the aqueous oxidation of the Ge-Si bond of GeH2(OH)-SiH3 (a cluster model of SiGe) by H2O2 with NH3, 3 further explicit waters, etchant at 1 mol/L, its parts already together, multistep oxidation; ωB97M-V/C-PCM//B3LYP-D4 (remark: this method missed its lab check; ωB97M-V's barriers for Ge and SiGe are far above those from measured etch rates); overall free-energy barrier ΔG‡ (25 °C, largest climb from the reactants or any earlier minimum): 64.5 kJ/mol; per-bond log10 TST rate (rate in s⁻¹) for 1 M preassociated etchant at T = 25 °C: 1.5
Ge-Si bond breaking by HF2⁻(aq) in SiGe modeled as a Ge(OH)F2-SiH3 cluster, associative pathway, 3 additional explicit waters, etchant concentration 1 mol/L; PBE0-D3(BJ)/SMD//B3LYP-D4 (remark: this method missed its lab check; ωB97M-V's barriers for Ge and SiGe are far above those from measured etch rates); Gibbs free energy of activation ΔG‡ at 25 °C for the greatest climb from the reactants or any previously reached minimum (whether or not on the path): 146.7 kJ/mol; log10 of the pseudo-first-order Eyring rate constant per bond in s⁻¹ at 25 °C and 1 mol/L etchant: -12.9
the aqueous cleavage of the Si-O bond of Si(OH)2F-OSiH3 (a cluster model of SiO2) by HF2⁻, 1 further explicit water, etchant at 1 mol/L, associative path; LC-ωPBE-D3(BJ)/SMD//B3LYP-D4 (remark: this method missed its lab check; with so few waters the barrier may be far off); overall free-energy barrier ΔG‡ (25 °C, largest climb from the reactants or any earlier minimum): 40.0 kJ/mol; log10 of the pseudo-first-order Eyring rate constant per bond in s⁻¹ at 25 °C and 1 mol/L etchant: 5.8
Si–Cl bond rupture by F⁻(aq) in the post-halogen-etch silicon model cluster Si(SiH3)3–Cl, associative pathway, 2 additional explicit waters, etchant concentration 1 mol/L; ωB97M-V/SMD//B3LYP-D4 (remark: this method missed its lab check; rough, as its top isn't a saddle); overall free-energy barrier ΔG‡ (25 °C, largest climb from the reactants or any earlier minimum): 25.1 kJ/mol; log10 of the pseudo-first-order Eyring rate constant per bond in s⁻¹ at 25 °C and 1 mol/L etchant: 8.4
germanium–germanium bond cleavage of Ge(OGeH3)(GeH3)2–GeH3 by HF2⁻ in water, modelling germanium under its native oxide, extra explicit H2O: 3, etchant: 1 mol/L, pathway: direct, no adduct; LC-ωPBE-D3(BJ)/SMD//B3LYP-D4 (remark: this method missed its lab check; ωB97M-V's barriers for Ge and SiGe are far above those from measured etch rates); overall free-energy barrier ΔG‡ (25 °C, largest climb from the reactants or any earlier minimum): 141.0 kJ/mol; log10 of the pseudo-first-order Eyring rate constant per bond in s⁻¹ at 25 °C and 1 mol/L etchant: -11.9
breaking of the Si-O bond in a cluster model of SiO2, Si(OSiH3)F2-OSiH3, on reaction with F⁻ in the aqueous phase, associative pathway, 2 additional explicit waters, etchant concentration 1 mol/L; ωB97M-V/SMD//B3LYP-D4 (remark: this method missed its lab check); overall free-energy barrier ΔG‡ (25 °C, largest climb from the reactants or any earlier minimum): 64.7 kJ/mol; log10 of the pseudo-first-order Eyring rate constant per bond in s⁻¹ at 25 °C and 1 mol/L etchant: 1.5; common logarithm of the per-bond second-order rate constant k2 in L mol⁻¹ s⁻¹ (Eyring theory, 25 °C, infinite dilution): 6.2
silicon nitride wet-etch step in which two HF molecules cleave the Si-N bond of the model cluster Si(NH2)F2-NHSiH3 in water, 3 extra explicit H2O, [preassociated etchant] = 1 M, associative mechanism; DLPNO-CCSD(T)/CBS//B3LYP-D4 plus ωB97M-V/SMD solvation (remark: this method missed its lab check; probably overstates the barrier, as another protonated group would leave first; rough, as its top isn't a saddle; ωB97M-V's Si-N barriers are far below those from measured etch rates); overall free-energy barrier ΔG‡ (25 °C, largest climb from the reactants or any earlier minimum): 48.4 kJ/mol; per-bond log10 TST rate (rate in s⁻¹) for 1 M preassociated etchant at T = 25 °C: 4.3
the aqueous cleavage of the Si-O bond of SiF3-OSiH3 (a cluster model of SiO2) by water (helped by F⁻), 3 further explicit waters, etchant at 1 mol/L, an alternative to the lowest path found, associative path; r²SCAN-D4/SMD//B3LYP-D4 (remark: this method missed its lab check; rough, as a constrained structure stands in for a saddle); overall free-energy barrier ΔG‡ (25 °C, largest climb from the reactants or any earlier minimum): 36.4 kJ/mol